CuAu-ordered Ga2AsP in P-4m2, -4.5% biaxial strain in the (001) plane by GFN1-xTB (tight binding) => total energy per atom referenced to zero strain 32.22 meV/atom, mean biaxial stress (tension positive) -5.250 GPa
ordered In₀.₅Ga₀.₅P₀.₅As₀.₅ in R3m, (0001) in-plane biaxial strain of +2% by PBE => total energy per atom referenced to zero strain 7.699 meV/atom, mean biaxial stress (tension positive) 2.447 GPa
SnPI in Cm, [010], [001] shear strain component = +3.38% by r2SCAN => total energy per atom referenced to zero strain 1.766 meV/atom, shear stress 0.521 GPa
Co2FeAl in Fm-3m, +0.5% uniaxial strain along [001] by EAM (force field) => total energy per atom referenced to zero strain 0.097 meV/atom, σ_uniaxial (tensile > 0) 0.509 GPa
ordered Sn₀.₂₅Si₀.₇₅C in P3m1, +3% biaxial (0001) strain at constant perpendicular cell length by LAK => total energy per atom referenced to zero strain 30.95 meV/atom, mean biaxial stress (tension positive) 13.16 GPa
GeSi2 in Cm, +2% uniaxial strain along [100] by Tersoff (force field) => total energy per atom referenced to zero strain 3.614 meV/atom, σ_uniaxial (tensile > 0) 2.796 GPa
rutile-type RuO₂, +2% biaxial (001) strain at constant perpendicular cell length by PET-OMAD-S (machine-learned potential) => total energy per atom referenced to zero strain 13.19 meV/atom, mean biaxial stress (tension positive) 9.903 GPa
TeSe₃ in P4/mmm, +0.8% uniaxial deformation along [001] by PET-OMAD-S (machine-learned potential) => total energy per atom referenced to zero strain 0.499 meV/atom, σ_uniaxial (tensile > 0) 0.858 GPa
ordered Sn₀.₂Ge₀.₈Se in Cm, -3% biaxial (001) strain at constant perpendicular cell length by LDA => total energy per atom referenced to zero strain 19.01 meV/atom, mean biaxial stress (tension positive) -4.792 GPa
CuIn4 in I4/mmm, +3% uniaxial strain along [100], other dimensions held by PET-OMAD-S (machine-learned potential) => total energy per atom referenced to zero strain 3.571 meV/atom, σ_uniaxial (tensile > 0) 1.647 GPa
zinc-blende GeC in F4̄3m, (001) in-plane biaxial strain of +2% by PET-OMat-S (machine-learned potential) => total energy per atom referenced to zero strain 9.535 meV/atom, mean biaxial stress (tension positive) 6.131 GPa
ordered W₀.₂₅Mo₀.₇₅S₂ in Pmm2, (010) in-plane biaxial strain of +3% by PBE+D3(BJ) => total energy per atom referenced to zero strain 25.72 meV/atom, mean biaxial stress (tension positive) 7.754 GPa
barium zirconium tin oxide (Ba₂ZrSnO₆) in Fm3̄m, [001], [110] shear strain component = +3.6% by r2SCAN+SOC => total energy per atom referenced to zero strain 5.632 meV/atom, shear stress 3.469 GPa
LiInHf2O6 in R3, +2% uniaxial strain along [0001], other dimensions held by PBEsol => total energy per atom referenced to zero strain 2.180 meV/atom, σ_uniaxial (tensile > 0) 3.263 GPa
copper indium telluride (CuInTe₂) in I4̄2d, (100) in-plane biaxial strain of +0.75% by SevenNet-l3i5 (machine-learned potential) => total energy per atom referenced to zero strain 0.506 meV/atom, mean biaxial stress (tension positive) 0.344 GPa
sodium zinc phosphide (NaZnP) in P4/nmm, -3% uniaxial deformation along [001] by PBE+D3 => total energy per atom referenced to zero strain 4.957 meV/atom, σ_uniaxial (tensile > 0) -2.731 GPa